formula & system & theory & remark & O 1s XPS binding energy shift (initial-state approximation) referenced to the mean of all O sites in the defect-free film [eV] & initial-state O 1s core-level binding energy shift relative to the same atom in the defect-free structure [eV] \\
\hline
amorphous oxide with a metal composition of In:Ga:Zn = 1:1:4 & O atom (bonded to 2 In and 2 Zn; 3.14 Å from the defect) at an O vacancy (charge +2; the missing O was bonded to 2 In and 2 Zn; nearest metals Zn at 2.2 Å, Zn at 2.2 Å, Ga at 2.7 Å, In at 2.8 Å and In at 2.9 Å) & DFT (r2SCAN) & not checked against measurements; a learned potential made the glass; without the cell's charged background, about 0.2 eV higher per unit of positive charge; with the core hole its sign may differ & -0.21 & 0.01 \\
amorphous Ga-Zn oxide (Ga:Zn = 5:1) & O atom (bonded to 3 Ga and 1 Zn; to 2 Ga and 1 Zn without the defect; 2.54 Å from the defect) at an O vacancy with one H 2.0 Å away (charge -1; as H on metal; the missing O was bonded to 3 Ga; the metals nearest to the vacant site are Ga at 1.2 Å, Ga at 1.5 Å, Ga at 2.9 Å, Ga at 3.3 Å and Ga at 3.5 Å) & DFT (r2SCAN) & not checked against measurements; a learned potential made the glass; metals trap two of the electrons; includes a lasting rearrangement of the glass; without the cell's charged background, about 0.2 eV higher per unit of positive charge; with the core hole its sign may differ & 0.41 & 0.95 \\